DFT results

crystal & symmetry & functional & result \\
\hline
CH8AsN3O4 & P21/c, No. 14 & r²SCAN+rVV10 shifted to the HSE06 gap & long-wavelength refractive index 1.61; high-frequency dielectric constant 2.58; n(589 nm) 1.62; zero-frequency electronic birefringence Δn(0) 0.086; birefringence value (Δn) at λ = 589 nm 0.091; Abbe number 54 \\
CsAlF4 & P-62m, No. 189 & r²SCAN shifted to the HSE06 gap & long-wavelength refractive index 1.44; high-frequency dielectric constant 2.08; n(589 nm) 1.45; zero-frequency electronic birefringence Δn(0) 0.011; birefringence value (Δn) at λ = 589 nm 0.012; Abbe number 110 \\
Cs3TbTm2Se6 & C2/m & r²SCAN+rVV10 shifted to the HSE06 gap & long-wavelength refractive index 2.28; high-frequency dielectric constant 5.21; n(589 nm) 2.42; zero-frequency electronic birefringence Δn(0) 0.064; birefringence value (Δn) at λ = 589 nm 0.089; Abbe number 12 \\
KAgZrF6 & P312, No. 149 & r²SCAN shifted to the HSE06 gap & long-wavelength refractive index 1.45; high-frequency dielectric constant 2.10; n(589 nm) 1.46; zero-frequency electronic birefringence Δn(0) 0.022; birefringence value (Δn) at λ = 589 nm 0.023; Abbe number 73 \\
Ba8RhAs3Br4 & R-3m, No. 166 & r²SCAN+rVV10 shifted to the HSE06 gap & long-wavelength refractive index 2.54; high-frequency dielectric constant 6.45; n(589 nm) 3.47; zero-frequency electronic birefringence Δn(0) 0.087; birefringence value (Δn) at λ = 589 nm 0.379; direct-transition absorption onset at α = 1 × 10⁴ cm⁻¹ 2.06 eV \\
Ca2VWO6 & P21/c, No. 14 & r²SCAN+U shifted to the HSE06 gap & long-wavelength refractive index 2.74; high-frequency dielectric constant 7.51; n(589 nm) 2.55; zero-frequency electronic birefringence Δn(0) 0.072; birefringence value (Δn) at λ = 589 nm 1.566; direct-transition absorption onset at α = 1 × 10⁴ cm⁻¹ 1.55 eV \\
Sr3(SeO3)2I2 & C2, No. 5 & r²SCAN shifted to the HSE06 gap & long-wavelength refractive index 1.87; high-frequency dielectric constant 3.49; n(589 nm) 1.91; zero-frequency electronic birefringence Δn(0) 0.083; birefringence value (Δn) at λ = 589 nm 0.088; Abbe number 32 \\
C12H13ClN2O3 & P21, No. 4 & r²SCAN+rVV10 shifted to the HSE06 gap & long-wavelength refractive index 1.74; high-frequency dielectric constant 3.01; n(589 nm) 1.77; zero-frequency electronic birefringence Δn(0) 0.352; birefringence value (Δn) at λ = 589 nm 0.396; Abbe number 25 \\
CoAs2 & P21/c, No. 14 & r²SCAN shifted to the HSE06 gap & long-wavelength refractive index 5.13; high-frequency dielectric constant 26.3; n(589 nm) 5.06; zero-frequency electronic birefringence Δn(0) 0.216; birefringence value (Δn) at λ = 589 nm 0.610; direct-transition absorption onset at α = 1 × 10⁴ cm⁻¹ 0.81 eV \\
Sr(VO)2(AsO4)2 & P212121, No. 19 & r²SCAN+U shifted to the HSE06 gap & long-wavelength refractive index 1.94; high-frequency dielectric constant 3.76; n(589 nm) 2.00; zero-frequency electronic birefringence Δn(0) 0.104; birefringence value (Δn) at λ = 589 nm 0.134; Abbe number 18 \\
NaPuO2 & C2/c, No. 15 & r²SCAN shifted to the HSE06 gap & long-wavelength refractive index 2.24; high-frequency dielectric constant 5.00; n(589 nm) 2.83; zero-frequency electronic birefringence Δn(0) 0.285; birefringence value (Δn) at λ = 589 nm 0.827; direct-transition absorption onset at α = 1 × 10⁴ cm⁻¹ 2.05 eV \\
BaInAlTe4 & P4/nbm, No. 125 & r²SCAN shifted to the HSE06 gap + SOC & long-wavelength refractive index 2.64; high-frequency dielectric constant 6.95; n(589 nm) 3.04; zero-frequency electronic birefringence Δn(0) 0.258; birefringence value (Δn) at λ = 589 nm 0.377; direct-transition absorption onset at α = 1 × 10⁴ cm⁻¹ 1.86 eV \\